Simulation summary

1. δ′-Ti₂N, (100)-oriented surface: DFT (r2SCAN) surface energy per unit area 2.04 J/m²
2. Chevrel-phase YbMo₆S₈: DFT (r2SCAN) (remark: the magnetic order is undecided) net magnetization 0.04 μB/atom
3. GeSi3O8 (Cc): DFT (r2SCAN) net magnetization 0.00 μB/atom
4. Mn3Rh4PdAgIn3 (I-4m2): DFT (r2SCAN) modulus of rigidity (G) 60 GPa, Young's modulus E 158 GPa
5. Ni₂CuGe₃ (No. 193), (112̄0)-oriented surface: DFT (r2SCAN) surface energy per unit area 1.29 J/m²
6. Ir₄Sb₃Te₅ (No. 146): DFT (r2SCAN) cell volume per atom 22.4 Å^3/atom
7. LiGdCu₈Sb₆F₄₈ (No. 148): hybrid DFT (HSE06) calculated Eg 1.12 eV
8. Mn(AsF₆)₂ (No. 4): r²SCAN+U+rVV10 modulus of rigidity (G) 11 GPa, Young's modulus E 28 GPa
9. Ga₂Al₄O₉ (No. 158), neutral O-site vacancy (V_O), at the O-rich extreme: DFT (r2SCAN) ΔEf 5.87 eV
10. Ti₂Co₃Ga (No. 164): DFT (r2SCAN) ρ 7.54 g/cm3, energy relative to competing phases 7 meV/atom, E_coh 4.87 eV/atom, electronic density of states at the Fermi level N(EF) 0.30 per eV per atom
11. Cs₈TaNbAs₂S₆ (No. 1): r²SCAN with spin-orbit coupling electronic band gap Eg at the r²SCAN+SOC level 2.04 eV
12. Al₃Mo₈N₁₆ (No. 10): DFT (r2SCAN) modulus of rigidity (G) 78 GPa, Young's modulus E 207 GPa
13. La4Pd3O10 (C2/m): DFT (r2SCAN) formation energy -2.31 eV/atom
14. Li₈HfO₆ (No. 148), (0001)-oriented surface: RPBE DFT-RPBE adsorption energy E_ads of C 5.28 eV
15. CsTi9B12Sb6 (P-31m): r²SCAN+rVV10 net magnetization 0.00 μB/atom
16. Ni₆BP₂ (No. 174): DFT (r2SCAN) ρ 7.75 g/cm3, energy relative to competing phases 45 meV/atom, E_coh 4.95 eV/atom, electronic density of states at the Fermi level N(EF) 0.23 per eV per atom